Simulation summary

Task: estimate the r²SCAN on HSE06 geometries result for a defect pair of Si-site Be and Si-site Ge in 4H-silicon carbide (4H polytype, charge -1, spin 1/2, on the hexagonal site of Si and the hexagonal site of Si, about C1 symmetry, nucleus: Ge with 4 C at 1.94 to 1.98 Å, part of the defect, 4.84 Å from the atom with the most spin).
Answer: C_Q(⁷³Ge) 11.3 MHz and net unpaired spin inside the atomic Voronoi polyhedron 0.011 electrons

Task: estimate the r²SCAN on HSE06 geometries result for a defect pair of a substitutional Ge dopant and a substitutional N dopant in diamond (carbon) (charge 0, spin 1/2, about Cs symmetry, nucleus: Ge with 1 N at 1.73 Å and 3 C at 1.77 to 1.79 Å, part of the defect, 2.69 Å from the atom with the most spin).
Answer: C_Q(⁷³Ge) -52.4 MHz and net unpaired spin inside the atomic Voronoi polyhedron 0.001 electrons